| formula | system | method | remark | result |
|---|---|---|---|---|
| N2H4* + O* → NH2NH* + OH* on Mo(110) (6.2 O/nm² precoverage) | cell cross-section 1.12 nm^2 | harmonic transition-state theory on rev-vdW-DF2 | this method missed its lab check on clean surfaces' barriers | log10 k_fwd (s⁻¹ per site, unit coverages) at 200 °C 5.7; log10 k_fwd (s⁻¹ per site, unit coverages) at 300 °C 7.0; log10 k_fwd (s⁻¹ per site, unit coverages) at 400 °C 7.8; base-10 logarithm of the per-site reverse rate constant in s⁻¹ at 300 °C and unit coverages 2.1 |
| BHOH* fragmentation step giving BH* + OH* on an Ru(0001) slab | - | harmonic transition-state theory on rev-vdW-DF2 | this method missed its lab check on barriers; a bond is so stretched that an adsorbate may be little more than its pieces | log10 kf(200 °C) in s⁻¹ -5.6; log10 kf(300 °C) in s⁻¹ -2.5; log10 kf(400 °C) in s⁻¹ -0.3 |
| adsorbed SiCl + adsorbed H → adsorbed HCl + adsorbed Si over Rh(211) | - | harmonic transition-state theory on optB88-vdW//rev-vdW-DF2 | the same calculation in rev-vdW-DF2 missed its lab check on barriers; the path may rise further; only an estimate, as no saddle converged; a reactant or product has no intact minimum | log10 k_fwd (s⁻¹ per site, unit coverages) at 200 °C -17.0; log10 k_fwd (s⁻¹ per site, unit coverages) at 300 °C -11.5; log10 k_fwd (s⁻¹ per site, unit coverages) at 400 °C -7.6 |
| surface reaction Al(N(CH3)2)3(ads) + CuI(ads) → Al(N(CH3)2)3I(ads) + Cu(ads) on θ-CuAl2(001) with Al termination | - | harmonic transition-state theory on optB88-vdW//rev-vdW-DF2 | the same calculation in rev-vdW-DF2 missed its lab check on barriers; the saddle is only one stage's, and another may be higher; DFT didn't follow the whole path | log10 k_fwd (s⁻¹ per site, unit coverages) at 200 °C -1.5; log10 k_fwd (s⁻¹ per site, unit coverages) at 300 °C 0.8; log10 k_fwd (s⁻¹ per site, unit coverages) at 400 °C 2.4 |
| CF2O(a) → CFO(a) + F(a) on the Ir(211) facet | - | harmonic transition-state theory on rev-vdW-DF2 | this method missed its lab check on barriers | log10 kf(200 °C) in s⁻¹ 9.6; log10 kf(300 °C) in s⁻¹ 10.2; log10 kf(400 °C) in s⁻¹ 10.6; base-10 logarithm of the per-site reverse rate constant in s⁻¹ at 300 °C and unit coverages 0.1; log10 of the probability of reaction per surface impingement from the gas at 300 °C 0.0 |